r²SCAN ΔSCF on r²SCAN+rVV10 geometries gives a C atom (in C6H18N3Ti; bonded to 3 H and N; one of 6 alike) of the adsorbed product of the step O-H* + Ti(NMe2)4 → O-Ti(NMe2)3* + HNMe2 on hydroxyl-covered hexagonal La2O3(0001) bearing 10.0 OH groups per square nanometer (surface concentration Γ = 0.83 nm⁻²) (remark: not checked against measurements; one of several forms of this termination; the surface is metastable, as it has a lower form; the product may have lower forms) an initial-state part of the C 1s shift (relative to C bonded to 3 H and N in gaseous Ti(NMe2)4, a mean over 8 such atoms) of -0.62 eV.
DFT (r2SCAN) gives an O atom (bonded to 2 In and 1 Ga; 2.85 Å from the defect) at interstitial H (charge -1; as H on metal; nearest metals Zn at 1.7 Å, In at 1.8 Å, Ga at 2.8 Å, In at 3.3 Å and In at 3.4 Å) in amorphous In-Ga-Zn oxide (In:Ga:Zn = 4:1:1) (remark: such values missed their lab check; a learned potential made the glass; usually not the lowest form at this charge) a C_Q(¹⁷O) of 4.98 MHz and a η (EFG) of 0.46.